## TiAuAl (space group P-6m2)
GGA-PBEsol results
ΔHf: -0.50 eV/atom

## Co₂₃B₆ (space group Fm3̄m)
r²SCAN results
electronic density of states near the Fermi level (within about 0.4 eV): 0.907 states/eV per atom
spin polarization ratio near the Fermi energy: -61.76 %
maximum local spin moment: 2.227 Bohr magnetons